When ZrSe<sub>2</sub> (space group P6<sub>3</sub>/mmc) is calculated with PBE+D3(BJ), the energy relative to the Pca21 phase is 50.04 meV/atom.

We ran PBEsol on YScIn2N4 (space group Imma) (Imma order with 46% unlike pairs) and found that its energy relative to the ordered Cmmm structure is -16.15 meV/atom.

We ran PBEsol on InKS<sub>2</sub> (space group R-3m) and found that its theoretical E<sub>g</sub> is 1.9 eV.

When CrSSe (space group P3m1) (biaxial ε<sub>∥</sub> = -4.5%, (0001) plane) is calculated with SCAN, the net spin moment is 0.8 μ_B/atom.

When Cu (space group Fm-3m) is calculated with optB88-vdW, the density of states N(E) averaged over approximately E<sub>F</sub> ± 0.2 eV is 0.288 states/eV per atom and the avg. Fermi velocity v<sub>F</sub> is 11.42 10⁵ m/s.

When Nb<sub>2</sub>VCoO<sub>8</sub> (space group Cmm2) is calculated with PBE+U, the net spin moment is 0.0 μ_B/atom.

When ZrSiC2 (space group P63mc) is calculated with PBE, the heat of formation is 0.0 eV per atom.

We ran BLYP+D3 on ZnPbSeTe (space group Pmm2) and found that its mean atomic volume is 30 A^3/atom.

When ThCr2Si2-type Pd<sub>2</sub>LaAs<sub>2</sub> (biaxial ε<sub>∥</sub> = +1%, (001) plane) is calculated with LDA, the mean atomic volume is 19 A^3/atom.

When HfMo2N3 (space group P-6m2) (+2.4% biaxial strain in the (0001) plane, other dimensions held) is calculated with r²SCAN, the density of states N(E) averaged over approximately E<sub>F</sub> ± 0.4 eV is 0.430 states/eV per atom, the energy relative to the unstrained structure is 23.86 meV/atom and the half-trace of the in-plane stress tensor (compression negative) is 14.13 GPa.

When Ti<sub>2</sub>SnBaO<sub>6</sub> (space group I4mm) is calculated with MACE-MPA-0+D3(BJ) (machine-learned potential) (remark: doubtful: it relaxed to a cell whose proportions differ from the given one's by over 8%), the stiffness matrix element C44 is 43.37 GPa, the Poisson's ratio (Voigt–Reuss–Hill average) is 0.244, the longitudinal wave velocity of the polycrystalline aggregate is 4.240 km s⁻¹, the aggregate shear-wave velocity V<sub>S</sub> is 2.467 km s⁻¹ and the Θ<sub>D</sub> (elastic) is 337.9 K.

We ran WC on fcc Ta (remark: doubtful: it includes the strain energy of another functional's geometry) and found that its E − E<sub>bcc</sub> is 259.6 meV/atom.

We ran LDA on Cu<sub>6</sub>TeSe<sub>5</sub> (space group P3m1) (biaxial ε<sub>∥</sub> = -1%, (0001) plane) (remark: doubtful: the k-mesh, or the interpolation on it, may be too coarse) and found that its density of states N(E) averaged over approximately E<sub>F</sub> ± 0.4 eV is 0.348 states/eV per atom.

When ordered Mg<sub>0.5</sub>Zn<sub>0.5</sub>O (space group P3m1) (biaxial ε<sub>∥</sub> = +1.6%, (0001) plane) is calculated with PET-OMat-S+D3(BJ) (machine-learned potential) (remark: without LO-TO splitting), the top zone-centre optical mode is 522 1/cm.

When Pb2HfTiO6 (space group P4mm) (-1.6% biaxial strain in the (110) plane) is calculated with PBE, the theoretical smallest valence-to-conduction band gap at the same k-point is 2.697 eV.

When Zr<sub>2</sub>Hf<sub>2</sub>CN<sub>3</sub> (space group Imm2) (biaxial ε<sub>∥</sub> = +2%, (010) plane) is calculated with PBEsol, the longest center-to-vertex distance in the C coordination polyhedron is 2.319 Å and the out-of-plane strain normal to (010) is -0.688 %.

When MoWS<sub>2</sub>Te<sub>2</sub> (space group P3m1) ([1-100] axis strained uniaxially by +1.6%) is calculated with GW (G0W0 from PBE), the theoretical smallest valence-to-conduction band gap at the same k-point is 1.659 eV.

When InGaAs2 (space group P3m1) is calculated with PBE, the mass density is 5.199 g/cc, the mean NN distance is 2.556 Å, the unit cell dimension a is 4.210 Å, the cell parameter along the c axis is 13.91 Å and the average of the 4 shortest interatomic distances from the As site is 2.590 Å.

When Sn<sub>3</sub>HfTe<sub>8</sub> (space group P-3m1) is calculated with CHGNet 0.3.0+D3(BJ) (machine-learned potential), the mean atomic volume is 30 A^3/atom.

We ran PBEsol on orthorhombic RuSrO<sub>3</sub> ([001] axis strained uniaxially by -3%) and found that its density of states N(E) averaged over approximately E<sub>F</sub> ± 0.4 eV is 0.831 states/eV per atom, its energy relative to the unstrained structure is 5.254 meV/atom and its applied uniaxial stress (σ > 0 for tension) is -4.557 GPa.

When NiPtTi<sub>2</sub>Si<sub>2</sub> (space group P2<sub>1</sub>/m) (+1.12% shear deformation between [100] and [010]) is calculated with PBEsol, the mean NN distance is 2.397 Å, the d<sub>min</sub>(Pt–first shell) is 2.421 Å and the longest center-to-vertex distance in the Pt coordination polyhedron is 2.943 Å.

We ran PBE on PbGe<sub>2</sub>SnTe<sub>5</sub> (space group P3m1) (biaxial ε<sub>∥</sub> = +1%, (0001) plane) and found that its density of states N(E) averaged over approximately E<sub>F</sub> ± 0.2 eV is 0.481 states/eV per atom.

We ran EAM (force field) on Ag<sub>3</sub>Ni (space group Pmm2) and found that its Hill-averaged shear modulus G<sub>H</sub> is 35.65 GPa, its isotropic Young's modulus in the Voigt–Reuss–Hill (VRH) scheme is 96.76 GPa, its Poisson's ratio (Voigt–Reuss–Hill average) is 0.357, its longitudinal wave velocity of the polycrystalline aggregate is 4.012 km s⁻¹, its aggregate shear-wave velocity V<sub>S</sub> is 1.891 km s⁻¹ and its Θ<sub>D</sub> (elastic) is 251.9 K.

When NbWS<sub>2</sub>Se<sub>2</sub> (space group P-6m2) is calculated with GFN1-xTB (tight binding), the density of states N(E) averaged over approximately E<sub>F</sub> ± 0.2 eV is 0.821 states/eV per atom, the Hill-averaged shear modulus G<sub>H</sub> is 12.69 GPa, the isotropic Young's modulus in the Voigt–Reuss–Hill (VRH) scheme is 35.10 GPa, the stiffness matrix element C11 is 79.86 GPa, the stiffness matrix element C12 is 59.08 GPa and the stiffness matrix element C13 is 21.76 GPa.